DFT results

## reduced-density amorphous InGaZnO4 (ρ = 4.75 g cm⁻³), O atom (bonded to 1 In and 3 Zn; 3.31 Å from the defect) at an O vacancy (charge 0; the missing O was bonded to 3 In; nearest metals In at 1.7 Å, In at 1.9 Å, In at 2.0 Å, Zn at 3.1 Å and Zn at 3.4 Å)
r2SCAN results
remark: not checked against measurements; a learned potential made the glass; with the core hole its sign may differ
initial-state oxygen 1s core-electron binding energy minus its mean value in the film without defects: 0.40 eV
initial-state O 1s core-level binding energy shift relative to the same atom in the defect-free structure: 0.00 eV

## a-In–Ga–Zn–O with cation ratio In:Ga:Zn = 3:1:1, O atom (bonded to 3 In; 2.97 Å from the defect) at an O vacancy (charge +2; the missing O was bonded to 2 In, 1 Ga and 1 Zn; nearest metals Zn at 2.1 Å, In at 2.5 Å, In at 2.5 Å, Ga at 2.7 Å and In at 3.5 Å)
r2SCAN results
remark: not checked against measurements; a learned potential made the glass; includes a lasting rearrangement of the glass; without the cell's charged background, about 0.2 eV higher per unit of positive charge; with the core hole its sign may differ
initial-state oxygen 1s core-electron binding energy minus its mean value in the film without defects: 0.19 eV
initial-state O 1s core-level binding energy shift relative to the same atom in the defect-free structure: 0.44 eV

## amorphous Ga-Zn oxide (Ga:Zn = 1:1), O atom (bonded to 2 Ga and 1 Zn; 2.95 Å from the defect) at an O vacancy holding two H (charge +2; as one H on metal and a hydroxyl; the missing O was bonded to 2 Ga and 2 Zn; nearest metals Ga at 1.8 Å, Zn at 2.6 Å, Zn at 2.9 Å, Ga at 3.0 Å and Zn at 3.1 Å)
r2SCAN results
remark: not checked against measurements; a learned potential made the glass; without the cell's charged background, about 0.2 eV higher per unit of positive charge; with the core hole its sign may differ
initial-state oxygen 1s core-electron binding energy minus its mean value in the film without defects: -0.27 eV
initial-state O 1s core-level binding energy shift relative to the same atom in the defect-free structure: -0.32 eV

## am-Ga2O3, O atom (bonded to 3 Ga; 3.10 Å from the defect) at interstitial H (charge -1; as H on metal; nearest metals Ga at 1.7 Å, Ga at 1.8 Å, Ga at 2.6 Å, Ga at 3.2 Å and Ga at 3.4 Å)
r2SCAN results
remark: not checked against measurements; a learned potential made the glass; usually not the lowest form at this charge; without the cell's charged background, about 0.2 eV higher per unit of positive charge; with the core hole its sign may differ
initial-state oxygen 1s core-electron binding energy minus its mean value in the film without defects: 0.53 eV
initial-state O 1s core-level binding energy shift relative to the same atom in the defect-free structure: -0.04 eV